Formula, Space group, System, Theory, Change in net spin moment caused by a single vacancy [Bohr magnetons]
BaSrYCu4O8, "Amm2, No. 38", V_O^{×}, r²SCAN, 0.30